Simulation summary

1. baddeleyite (ZrO₂), nearest-neighbor N_O–Ta_Zr pair, net charge -1, electron spin 1/2, host O site with 4 bonds to Zr averaging 2.21 Å, symmetry close to C1: PBEsol on HSE06 geometries spin population summed over all N atoms 0.03 electrons, spin population summed over all O atoms 0.25 electrons, spin population summed over all Ta atoms 0.41 electrons, spin population summed over all Zr atoms 0.31 electrons
2. gaseous LaH(OiPr)2, name: hydridodiisopropoxolanthanum: ωB97X-D3(BJ) La–H distance (center to ligand) 2.186 angstrom, La–O distance (center to ligand) 2.163 angstrom, θ_H-La-O 112 deg, O–La–O valence angle 111 deg
3. wurtzite BeO (P6₃mc, hexagonal), point defect Bᵢ, 1E20 defects/cc, defect charge +3, free-carrier scattering off: HSE06 (partly with r2SCAN force constants) + T-matrix and Boltzmann transport (remark: the same calculation in r2SCAN missed its lab check on dopants that give free carriers; the defect's scattering is probably a little low) average inverse relaxation time for phonon-defect scattering at 3 THz 0.83 ns⁻¹, average inverse relaxation time for phonon-defect scattering at 4 THz 4.2 ns⁻¹, average inverse relaxation time for phonon-defect scattering at 6 THz 74 ns⁻¹, average inverse relaxation time for phonon-defect scattering at 8 THz 77 ns⁻¹, average inverse relaxation time for phonon-defect scattering at 12 THz 170 ns⁻¹, average inverse relaxation time for phonon-defect scattering at 16 THz 240 ns⁻¹
4. single bismuth adatom at the B-type step edge, with its triangular microfacet, on iridium (111): r2SCAN+rVV10 (remark: the program warned about an electronic state) energy at the lower step edge relative to the terrace -0.628 eV
5. (2×1) phase of H-covered Ge(001), reaction AsH3(g) + H* → AsH2* + H2(g) (exchange with a surface group; the two bonds swap partners) at a surface Ge atom, periodic surface cell, 2.56 nm²: transition-state theory on ωB97M-V//r2SCAN+rVV10 with a CCSD(T) cluster correction (remark: not checked against measurements) lg(r/s⁻¹) per free surface site, gas → TS, 1 Torr, 300 °C -14.8, lg(r/s⁻¹) per free surface site, gas → TS, 1 Torr, 400 °C -12.1, lg(r/s⁻¹) per free surface site, gas → TS, 1 Torr, 500 °C -10.1, log10 k (s⁻¹) for barrier crossing from the adsorbed state, 300 °C -7.2, log10 k (s⁻¹) for barrier crossing from the adsorbed state, 400 °C -4.3, log10 k (s⁻¹) for barrier crossing from the adsorbed state, 500 °C -2.2
6. alpha-Al₂O₃, nearest-neighbor Mg_Al–Zr_Al pair, lowest formation energy configuration for each q: HSEsol (remark: not checked against measurements) lowest principal value of the force dipole tensor at defect charge q = 0 (positive when it dilates the crystal) 19.9 eV, middle principal value of the elastic dipole tensor P_ij at q = 0 (positive = expands the crystal) 23.7 eV, largest eigenvalue of the defect force-dipole tensor at charge 0 (positive when the defect expands the lattice) 25.9 eV
7. hexagonal La2O3 (P-3m1), Zr on La's site, charge 0, spin 1/2, about Cs symmetry: DD-PBE0 on HSE06 geometries (remark: this charge is never the stable one) spin population summed over all La atoms 0.26 electrons, spin population summed over all O atoms 0.42 electrons, spin population summed over all Zr atoms 0.31 electrons
8. a-InGaZnO (In:Ga:Zn = 3:1:2), O atom (bonded to 1 In, 1 Ga and 2 Zn; 3.76 Å from the defect) at interstitial H (charge -1; as a hydroxyl; nearest metals In at 2.5 Å, In at 2.6 Å, Zn at 2.6 Å, Zn at 2.7 Å and Zn at 2.7 Å): DFT (r2SCAN) (remark: such values missed their lab check; a learned potential made the glass; metals trap two of the electrons, and in HSE06 such forms are almost never as stable as charge +1; includes a lasting rearrangement of the glass) oxygen-17 quadrupolar coupling C_Q -3.98 MHz, EFG tensor asymmetry 0.45